[r2SCAN+rVV10//rev-vdW-DF2] the reaction Si2H6* → SiH3SiH2* + H* on Si-terminated TaSi2(10-12) precovered with 7.9 Br per nm², 1.53 nm² cell (remark: not checked against measurements; the surface itself rearranges; it may split as it lands; an adsorbed state may be short-lived; the layer has a lower arrangement that the search missed; may include a further rebuilding of the surface): reaction energy for separately adsorbed reactants and products = 0.51 eV
[r2SCAN+rVV10] amorphous La2O3, reaction La-O + NH3 → La-NH2 + H-O of one molecule with one La-O bond, at one 2.36 Å bond picked as typical, with the attacked La bonded to 6 O, and the leaving O to 4 La at angles of 100°, 120° and 133° to the bond, with the molecule beside it, before it reacts (remark: a learned potential made the glass; other bonds change too): Bader atomic charge Q of the attacked lanthanum centre = 2.06 e, Bader charge on the leaving O atom = -1.38 e, Bader charge of the nitrogen from the molecule = -1.40 e, q_Bader(transferred H) = 0.43 e
[r2SCAN] baddeleyite (zirconia), Ti atom occupying a Zr lattice site paired with a Mg atom occupying a Zr lattice site, global-minimum configuration found for each charge state (remark: the pair may not be bound; the supercell may bias an open shell's anisotropy; not checked against measurements): strain derivative of the defect formation energy, dE_f/dε, for biaxial tension in the (001) plane, q = -3, E_F at the VBM = -43 meV/%, rate of change of formation energy with axial tensile strain, stress applied along [100] only, charge -3, electron chemical potential at the valence band maximum = -117 meV/%
[ωB97M-V//r2SCAN+rVV10] clean β-Ga₂O₃(010), ligand transfer O* + Htfac → O-H* + tfac* (tfac = trifluoroacetylacetonate), which hands tfac to a top Ga atom (originally bonded to 3 O), A = 1.37 nm² per surface cell (remark: not checked against measurements; the surface is metastable, as it has a lower form): initial-state adsorption energy E_ads (negative values indicate binding) = -1.77 eV, reaction energy from the separated reactants to the product = -3.24 eV, ΔE_rxn from separated reactants to product, lowest-energy surface structure found = -3.76 eV